{"compound": "amorphous In-Ga-Zn oxide (In:Ga:Zn = 5:1:3)", "system": "O atom (bonded to 2 In and 2 Zn; 2.39 Å from the defect) at interstitial H (charge -1; as a hydroxyl; nearest metals In at 2.5 Å, In at 2.5 Å, Zn at 2.5 Å, In at 2.6 Å and In at 2.7 Å)", "method": "HSE06 on r2SCAN geometries", "remark": "such values missed their lab check; a learned potential made the glass; it may ionize in a larger cell; metals trap two of the electrons, and in HSE06 such forms are almost never as stable as charge +1; includes a lasting rearrangement of the glass", "quadrupole coupling C_Q of ¹⁷O [MHz]": -2.76}
{"compound": "In3AlAs4", "space_group": "P-43m", "system": "Pd substitutional on In (PdIn), chemically ordered alloy", "method": "DD-RSH-CAM", "zero phonon line (electron capture at charge 0) [eV]": 0.61, "relaxation energy (electron capture at charge 0) [eV]": 0.16, "mean phonon energy (electron capture at charge 0) [meV]": 24, "lower bound on the Huang Rhys factor (electron capture at charge 0)": 6.6, "classical barrier to nonradiative capture (electron capture at charge 0) [eV]": 0.33, "emission peak if radiative (electron capture at charge 0) [eV]": 0.45}
{"compound": "wurtzite AlN", "system": "Be–Si complex (BeAl–SiAl), defect charge of 0", "method": "DFT (r2SCAN)", "remark": "such values missed their lab check", "initial-state N 1s binding-energy shift from the perfect crystal (one atom 1.0 Å from the defect's centre) [eV]": 0.25, "initial-state N 1s binding-energy shift from the perfect crystal (mean over 2 atoms 2.4 Å from the defect's centre, the lower in value of 2 sorts there) [eV]": -0.45, "initial-state N 1s binding-energy shift from the perfect crystal (mean over 2 atoms 2.4 Å from the defect's centre, the higher in value of 2 sorts there) [eV]": 0.71, "initial-state N 1s binding-energy shift from the perfect crystal (one atom 3.2 Å from the defect's centre, the lower in value of 2 sorts there) [eV]": -0.42, "initial-state N 1s binding-energy shift from the perfect crystal (one atom 3.2 Å from the defect's centre, the higher in value of 2 sorts there) [eV]": 0.77}
{"compound": "Si-I", "system": "Au–Li complex (Au_{Si}–Li_{i}), charge 0, spin 1, about C3v symmetry, nucleus: Au with 4 Si at 2.36 to 2.45 Å and 1 Li at 2.48 Å, part of the defect and with the most spin", "method": "hybrid DFT (HSE06)", "remark": "transition-metal guests' couplings missed their lab check; the ground state is unsure; the orbital term is left out, and may be large", "principal ¹⁹⁷Au hyperfine value (smallest in size) [MHz]": -24.1, "principal ¹⁹⁷Au hyperfine value (middle in size) [MHz]": -24.1, "principal ¹⁹⁷Au hyperfine value (largest in size) [MHz]": -49.5, "core-polarization part of the isotropic ¹⁹⁷Au hyperfine coupling [MHz]": -7.05}
{"compound": "production of NiPr2⁻ plus GaCl2 by dissociative attachment of a free electron to vapor-phase GaCl2(NiPr2)", "method": "r2SCAN-D4//ωB97X-D3(BJ)", "remark": "not checked against measurements", "thermochemical threshold energy at 0 K [eV]": 2.22}
{"compound": "amorphous HfO2 on amorphous InGa3Zn2O8", "system": "In atom (bonded to 3 O at 2.08 to 2.15 Å and 1 N at 2.17 Å; bonded to the added N; 6.0 Å into the amorphous InGa3Zn2O8 from the other interface) at N on O's site with added H (charge 0; 4.9 Å into the amorphous InGa3Zn2O8 from the interface) in a stack", "method": "PBEsol ΔSCF on HSE06 geometries", "remark": "atoms' shifts narrowly missed their lab check; one small model of the interface; includes a wider rearrangement of the stack", "core-level In 3d binding-energy shift (relative to the same atom without the defect) [eV]": -0.15, "initial-state part of the In 3d shift (relative to the same atom without the defect) [eV]": -0.04, "final-state (screening) part of the In 3d shift (relative to the same atom without the defect) [eV]": -0.11}
{"compound": "near-interfacial O_i defect in an a-Al2O3/a-InGaZnO4 stack", "system": "d = 5.0 Å from interface 2 into a-Al2O3, bonding: 1 O (q = +2), 3 Al (q = -2)", "method": "TASK", "remark": "one site in one model; a metastable level in HSE06; not converged with the cell's size; its depth differs with its charge; the same calculation in HSE06 missed its lab check", "transition level above valence band of amorphous InGaZnO4 (0/-1) [eV]": 1.02, "transition level above valence band of amorphous InGaZnO4 (-1/-2) [eV]": 1.00}
{"compound": "non-polar orthorhombic (Pbcn) HfO2 with Sr on 3.12% of the cation sites and Nb on 6.25% of the cation sites", "system": "stress-free, one quasi-random Hf29Nb2SrO64 cell", "method": "r2SCAN+rVV10", "volume per cation site [Å³]": 36.50}
{"compound": "4H-SiC", "system": "Al–F complex (Al_{Si}–F_{i}), 4H polytype, charge -1, spin 1/2, on the hexagonal site of Si, about C1 symmetry, nucleus: C with 3 Si at 1.85 to 1.87 Å and 1 Al at 1.94 Å, 3.4 Å from the atom with the most spin", "method": "r2SCAN on HSE06 geometries", "remark": "this charge is never the stable one", "net spin on the atom (in its Voronoi cell) [electrons]": 0.036}
{"compound": "zinc-blende CdTe", "space_group": "F-43m", "system": "vacancy of Te next to interstitial H, charge -1, C2v symmetry, local vibrational mode: the 3rd highest of 3, a bend or wag of H across its bonds to Cd and Cd", "method": "PBEsol at r2SCAN's lattice", "remark": "the cell may be too small", "harmonic wavenumber (64-site cell, one k-point) [cm-1]": 476}
{"compound": "hydroxylated monoclinic ZrO2 (-111) facet with 4.5 μ-OH groups per nm²", "system": "surface Zr atom (bonded to 6 O, and to C of the adsorbate; 1.2 Å below the adsorbate-free surface's top heavy atom) beside intact adsorbed MgCp2, at a coverage of 0.75/nm²", "method": "r2SCAN on r2SCAN+rVV10 geometries", "remark": "partly dissociated, with a bond stretched by over 18%; a bond of the surface opens", "Bader charge of Zr (ground state) [e]": 2.63}
{"compound": "supported Nb_3 cluster on bare TaC(100)", "system": "lowest total energy among the structures sampled, no cluster-surface reaction", "method": "RPBE", "remark": "the same calculation in r2SCAN+rVV10 missed its lab check", "binding energy per atom against isolated adatoms (positive if bound) [eV]": 1.06, "energy to detach one atom as an isolated adatom [eV]": 1.19, "energy per atom relative to the bulk metal [eV]": 1.36, "binding energy per atom against free atoms (positive if bound) [eV]": 5.02}
{"compound": "clean Ru(0001) surface", "system": "C atom (bonded to 2 H, O and C; one of 4 alike) of intact adsorbed Hf(OEt)4, at a coverage of 0.63/nm²", "method": "RPBE ΔSCF on r2SCAN+rVV10 geometries", "remark": "its lab check passed, but had no case like this", "core-level C 1s binding energy (from the Fermi level, calibrated to one measured line) [eV]": 285.79}
{"compound": "C-type Sc2O3", "system": "Al–Al complex (AlSc–AlSc), charge +1, C1 symmetry, atom: the defect's Al with the longer distance to its nearest O, with 6 O as neighbours", "method": "DFT (r2SCAN)", "single-atom (Einstein) wavenumber (stiffest axis, with all other atoms held) [cm-1]": 421, "single-atom (Einstein) wavenumber (middle axis, with all other atoms held) [cm-1]": 361, "single-atom (Einstein) wavenumber (softest axis, with all other atoms held) [cm-1]": 316}
{"compound": "the gas-phase dissociative ionization e⁻ + Y(OH)(OEt)2 → Y(OEt)2 + OH⁺ + 2 e⁻", "method": "ωB97M-V//ωB97X-D3(BJ)", "remark": "not checked against measurements", "thermochemical threshold energy at 0 K [eV]": 18.29}
{"compound": "HCOOH on Rh(111) with 9.9 preadsorbed F atoms per nm²", "system": "in-plane cell area 1.01 nm²", "method": "r2SCAN+rVV10//rev-vdW-DF2", "remark": "the same calculation in rev-vdW-DF2 missed its lab check on clean surfaces; the slab's lower magnetic state isn't used", "adsorption energy (negative if bound) [eV]": -1.67}